bare TiN(100), reaction GaMe3 → GaMe2* + Me* (GaMe3 = trimethylgallium) at a full inhibitor layer of butanethiol (bound by BuSH → C4H9S* + ½ H2; 5.6 per nm²), 1.78 nm² cell, gas at 10 Pa
functional: transition-state theory on r²SCAN+rVV10
remark: not checked against measurements; from a constrained structure, not a true saddle; its electronic state is in doubt; the inhibitors move aside, over an unknown barrier; the reference layer relaxed to a lower form; with estimated vibrations
log10 of the forward prefactor in s⁻¹ at 250 °C, with the adsorbed state as the initial state: 10.6
log10[k(250 °C)/s⁻¹] for the adsorbed precursor state reacting: -21.5

H-terminated Si(110) (one H per top-layer Si atom), reaction Ge2H6 → GeH2(GeH3)* + H* (opening one of the surface's Si-Si bonds), 1.25 nm² cell, gas at 10 Pa
functional: transition-state theory on HSE06-D3(BJ)//r²SCAN+rVV10
remark: r2SCAN+rVV10 missed its lab check on sticking probabilities; a higher saddle may lie on the way; other bonds change too
Ea(from adsorbed state, 250 °C) in the Arrhenius rate law: 2.25 eV
log10[k(250 °C)/s⁻¹] for the adsorbed precursor state reacting: -9.7
log10(k_−1/s⁻¹) for the reverse step at 250 °C: -1.1
log10 of the gross forward rate per site in s⁻¹ at 250 °C, not corrected for the reverse reaction: -18.2

amorphous Al2O3 with 7.2 OH per nm², carrying the product of O-H* + CoCp(CO)2 → O-Co(CO)2* + CpH, reaction Co(CO)2* + H2 → CoH(CO)2* + H* (with that H on an atom that held the fragment), 1.11 nm² cell
functional: HSE06-D3(BJ)//r²SCAN+rVV10
remark: not checked against measurements; one patch of a glass that a learned potential made; the slab has a lower form
activation energy Ea referenced to the adsorbed state: 0.85 eV
ETS relative to the separated reactants: 0.73 eV
reaction energy from the separated reactants to the adsorbed products: 0.29 eV

bare Ru(0001) surface, HfCl4 adsorbed on a full inhibitor layer of 1,3-diisopropylimidazol-2-ylidene (bound by IiPr → C9H15N2* + ½ H2; 1.9 per nm²), less one molecule per cell,, 1.57 nm² cell
functional: rev-vdW-DF2//r²SCAN+rVV10
remark: not checked against measurements
non-dissociative adsorption energy (negative if bound): -2.74 eV

amorphous MoO3 with 4.1 OH per nm² (a model of molybdenum's native oxide), carrying the product of O-H* + Ru(acac)2(CO)2 → O-Ru(acac)(CO)2* + Hacac, reaction Ru(acac)(CO)2* + H2 → RuH(CO)2* + Hacac, 1.46 nm² cell
functional: r²SCAN+rVV10
remark: not checked against measurements; one patch of a glass that a learned potential made; the precursor's own reaction is doubtful
reaction energy from the separated reactants to the adsorbed products: -0.32 eV
overall reaction energy, separated reactants to separated products: 0.94 eV
desorption energy of the gaseous by-product: 1.26 eV

hydroxylated monoclinic HfO2(-111) slab with a terminal OH density of 2.3 nm⁻² and a bridging OH density of 2.3 nm⁻², reaction Mo(CO)6 → Mo(CO)5* + CO, 1.31 nm² cell, gas at 10 Pa
functional: transition-state theory on HSE06-D3(BJ)//r²SCAN+rVV10
remark: r2SCAN+rVV10 missed its lab check on sticking probabilities; with estimated vibrations
Ea(from adsorbed state, 250 °C) in the Arrhenius rate law: 1.29 eV
log10[k(250 °C)/s⁻¹] for the adsorbed precursor state reacting: 0.8
log10(k_−1/s⁻¹) for the reverse step at 250 °C: 2.4
log10 of the reaction probability per impingement at T = 250 °C: -8.4

amorphous SiO2 surface bearing 4.1 OH groups per nm², reaction O-H* + Ru(EtCp)2 → O-Ru(EtCp)* + EtCpH (Ru(EtCp)2 = bis(ethylcyclopentadienyl)ruthenium) at a full inhibitor layer of phenol (bound by phenol + OH* → C6H5O* + H2O; 4.1 per nm²), less one molecule per cell,, 1.45 nm² cell, gas at 10 Pa
functional: transition-state theory on optB88-vdW//r²SCAN+rVV10
remark: not checked against measurements; from a constrained structure, not a true saddle; one patch of a glass that a learned potential made; the slab has a lower form; with estimated vibrations
log10[k(250 °C)/s⁻¹] for the adsorbed precursor state reacting: -46.6

clean CoSi2(111) whose top three atomic planes are Si, Co and Si, in that order, reaction HfCl4 → HfCl3* + Cl* at a full inhibitor layer of butanethiol (bound by BuSH → C4H9S* + H*; 3.6 per nm²), less one molecule per cell,, 1.10 nm² cell, gas at 10 Pa
functional: transition-state theory on rev-vdW-DF2//r²SCAN+rVV10
remark: not checked against measurements; from a constrained structure, not a true saddle; the top may be a constrained point on the way into the layer; with estimated vibrations
Ea(from adsorbed state, 250 °C) in the Arrhenius rate law: 0.36 eV
log10[k(250 °C)/s⁻¹] for the adsorbed precursor state reacting: 9.6
log10(k_−1/s⁻¹) for the reverse step at 250 °C: 8.9
log10 of the gross forward rate per site in s⁻¹ at 250 °C, not corrected for the reverse reaction: 1.6

bare W(110) surface, reaction Ru(tmm)(CO)3 → Ru(tmm)(CO)2* + CO* (Ru(tmm)(CO)3 = tricarbonyl(trimethylenemethane)ruthenium) at a full inhibitor layer of butanethiol (bound by BuSH → C4H9S* + ½ H2; 6.1 per nm²), 1.48 nm² cell, gas at 10 Pa
functional: transition-state theory on optB88-vdW//r²SCAN+rVV10
remark: not checked against measurements; from a constrained structure, not a true saddle; the final products' energy is unknown; the inhibitors move aside, over an unknown barrier; the top may be a constrained point on the way into the layer; with estimated vibrations
log10 of the net turnover frequency in s⁻¹ at 150 °C, neglecting competing reactions: -72.3
log10 of the net turnover frequency in s⁻¹ at 250 °C, neglecting competing reactions: -59.1
log10 of the net turnover frequency in s⁻¹ at 350 °C, neglecting competing reactions: -50.1

Si0.5Ge0.5(100) with Si–Ge dimers each carrying OH on the Si and H on the Ge, the OH alternating sides along the row, reaction O-[C3H9Si]* + Ru(EtCp)2 → O-Ru(EtCp)* + [C3H9Si]EtCp (Ru(EtCp)2 = bis(ethylcyclopentadienyl)ruthenium) at a full inhibitor layer of (dimethylamino)trimethylsilane (bound by SiMe3(NMe2) + H* → SiC3H9* + C2H7N; 3.3 per nm²), 1.22 nm² cell, gas at 10 Pa
functional: transition-state theory on ωB97M-V//r²SCAN+rVV10
remark: not checked against measurements; from a constrained structure, not a true saddle; one random arrangement of the alloy; the final products' energy is unknown; with estimated vibrations
log10 of the net turnover frequency in s⁻¹ at 150 °C, neglecting competing reactions: -76.7
log10 of the net turnover frequency in s⁻¹ at 250 °C, neglecting competing reactions: -62.2
log10 of the net turnover frequency in s⁻¹ at 350 °C, neglecting competing reactions: -52.3

bare Cu(111) surface, reaction [C3H7O]* + HfCp(NMe2)3 → NMe2* + [C3H7O]Hf(C5H5)(NMe2)2 (HfCp(NMe2)3 = (cyclopentadienyl)tris(dimethylamido)hafnium) at a full inhibitor layer of isopropanol (bound by iPrOH → C3H7O* + ½ H2; 3.4 per nm²), less one molecule per cell,, 1.48 nm² cell
functional: optB88-vdW//r²SCAN+rVV10
remark: not checked against measurements; a lower path may exist
ETS relative to the separated reactants: 0.43 eV
activation energy Ea referenced to the adsorbed state: 1.71 eV

distorted bare cubic TaN(100) surface, reaction HfCp(NMe2)3 → C11H22HfN3* + H* (by C-H scission, on the surface's metal atoms; HfCp(NMe2)3 = (cyclopentadienyl)tris(dimethylamido)hafnium), 1.54 nm² cell, gas at 10 Pa
functional: transition-state theory on r²SCAN+rVV10
remark: this method missed its lab check on sticking probabilities; a structure isn't fully relaxed; the ideal slab's distortion is peculiar to this cell; with estimated vibrations
log10(k_−1/s⁻¹) for the reverse step at 250 °C: -3.8
log10 of the reaction probability per impingement at T = 250 °C: 0.0

bare Mo(110) surface, H2 adsorbed on a full inhibitor layer of pivalic acid (bound by tBuCOOH → C5H9O* + O* + ½ H2; 2.6 per nm²), 1.54 nm² cell
functional: rev-vdW-DF2//r²SCAN+rVV10
remark: r2SCAN+rVV10 missed its lab check on layers' densities and losses
non-dissociative adsorption energy (negative if bound): -0.06 eV

Ge(100)-(2×1):H with one H per dimer atom, HfCl4 adsorbed, 1.28 nm² cell, gas at 10 Pa
functional: transition-state theory on HSE06-D3(BJ)//r²SCAN+rVV10
remark: not checked against measurements
log10 of the equilibrium site occupancy (fraction of sites) by the intact molecule at 250 °C, neglecting reactions: -5.6

bare Co(0001) surface, reaction Ru(tmm)(CO)3 → Ru(tmm)(CO)2* + CO* (Ru(tmm)(CO)3 = tricarbonyl(trimethylenemethane)ruthenium) at a full inhibitor layer of butylphosphonic acid (bound by BuPO3H2 → PC4H10O3* + ½ H2; 5.4 per nm²), less one molecule per cell,, 1.47 nm² cell, gas at 10 Pa
functional: transition-state theory on rev-vdW-DF2//r²SCAN+rVV10
remark: not checked against measurements; from a constrained structure, not a true saddle; the inhibitors move aside, over an unknown barrier; the top may be a constrained point on the way into the layer; with estimated vibrations
log10[k(250 °C)/s⁻¹] for the adsorbed precursor state reacting: -31.3

bare cubic TaN(100), distorted versus methylated amorphous SiO2 (a model of SiOCH), with 2.8 Si-CH3 and 1.4 OH per nm², initial uptake of bis(ethylcyclopentadienyl)ruthenium with no inhibitor, precursor at 10 Pa
functional: transition-state theory on rev-vdW-DF2//r²SCAN+rVV10 (no better than guessing on published processes)
remark: this method missed its lab check on sticking probabilities; first steps on ideal surfaces, not a film's selectivity; one patch of a glass that a learned potential made; the slab may have a lower form; this approach missed its lab check on selectivity; uptake on SiOCH may be too high; uptake on TaN(100) may be too high
lg of the uptake rate on TaN(100) relative to that on SiOCH, at 250 °C: 11.8
lg of the uptake rate on TaN(100) relative to that on SiOCH, at 350 °C: 9.2

amorphous WO3 with 4.1 × 10¹⁴ OH/cm² (model of W native oxide), reaction Hf(NMe2)4 → HfC8H24N4(H2)* (in which the surface's O-H bond parts, with what it took from the surface in brackets; Hf(NMe2)4 = tetrakis(dimethylamido)hafnium) at a full inhibitor layer of butylphosphonic acid (bound by BuPO3H2 + OH* → PC4H10O3* + H2O; 1.4 per nm²), less one molecule per cell,, 1.46 nm² cell
functional: optB88-vdW//r²SCAN+rVV10
remark: not checked against measurements; one patch of a glass that a learned potential made
reaction energy from the separated reactants to the adsorbed products: -4.32 eV